DFT results

1. GaF₃ on α-cristobalite SiO₂(101) with 4.9 single silanols per nm², molecular adsorption, coverage 0.61 nm⁻²: r²SCAN+rVV10 Bader net charge on the adsorbed molecule or its fragments -0.09 e, adsorption-induced vacuum level shift 0.48 eV
2. amorphous InGaZnO4 (cooled at 3 K/ps), O atom (bonded to 2 In and 1 Zn; 3.00 Å from the defect) at an O vacancy holding two H (charge +2; as one H on metal and a hydroxyl; the missing O was bonded to 1 In, 1 Ga and 2 Zn; nearest metals Ga at 1.9 Å, Zn at 2.1 Å, Zn at 2.5 Å, In at 2.6 Å and Ga at 3.5 Å): HSE06 on r²SCAN geometries (remark: such values missed their lab check; a learned potential made the glass; includes a lasting rearrangement of the glass) ¹⁷O C_Q 5.90 MHz
3. the reaction Ru(cymene)(chd)* → Ru(cyclo[C(C(CH3)2)CHCHC(CH3)CHCH])(chd)* + H* on Ru(0001), chd: 1,3-cyclohexadiene, cymene: p-cymene: rev-vdW-DF2 (remark: this method missed its lab check) activation barrier relative to the adsorbed reactant 0.25 eV, E_TS − E(gas-phase reactant) -1.58 eV
4. Si(OEt)4 adsorbed on Si(100)-(2×1), with one OH and one H on each dimer, and every OH on the same side of the row, molecular adsorption, coverage 0.85 nm⁻²: r²SCAN+rVV10 Bader net charge on the adsorbed molecule or its fragments 0.03 e, adsorption-induced vacuum level shift -0.62 eV
5. bare monoclinic HfO2(-111), Cl atom (bonded to 2 Hf of the surface) of the adsorbed product of the step MoO2Cl2 → MoO2Cl* + Cl*, coverage 0.76 per nm²: r²SCAN on r²SCAN+rVV10 geometries (remark: the product may have lower forms) Cl Bader charge (ground state) -0.71 e, Bader charge on core-ionised Cl, counting the hole's positive charge 0.03 e, ΔN_Bader of the adsorbate (core-hole state minus ground state, overestimates charge transfer) 0.22
6. β-Si3N4 (P63/m), As on N's site, charge -1, spin 1/2, on the N site with 3 Si at a mean 1.74 Å, about C1 symmetry, nucleus: Si with 4 N at 1.72 to 1.80 Å and 1 Si at 2.44 Å, 2.44 Å from the atom with the most spin: HSE06 (remark: this charge is never the stable one; the isotropic part lacks core polarization) ²⁹Si Fermi contact term -33.7 MHz, axial component b of the ²⁹Si hyperfine tensor (A∥ = a + 2b) -16.9 MHz
7. clean CoSi₂(111) surface with Si–Co–Si trilayer termination, C atom (bonded to 3 H and Si; one of 3 alike) of intact adsorbed SiMe3(OH), surface coverage 0.91 nm⁻²: RPBE ΔSCF on r²SCAN+rVV10 geometries (remark: not checked against measurements; the hole is probably overscreened in this small cell) core-level C 1s binding-energy shift (relative to C bonded to 3 H and Si in gaseous SiMe3(OH), after adding the adsorbate-free surface's work function) -0.10 eV
8. clean alpha-Al₂O₃ (0001), ordered monolayer of the sulfonic acid C4H10O3S (R-SO3H → RSO3* + H*, R = butyl, H* on a surface anion), molecules packed at 2.56 per nm², 1 to a cell: rev-vdW-DF2 (remark: this kind of calculation missed its lab check; such tilts were far too large) tilt angle of the tails relative to the surface normal 105 °